{"compound": "CuGeO2", "space_group": "P4/nmm", "system": "external pressure of 2.5 GPa", "method": "PBEsol+U", "near-Fermi-level density of states (DOS, window half-width ≈ 0.2 eV) [states/eV per atom]": 0.255}
{"compound": "Ni3Sn2Sb2", "space_group": "Cm", "method": "LAK", "near-Fermi-level density of states (DOS, window half-width ≈ 0.2 eV) [states/eV per atom]": 0.383}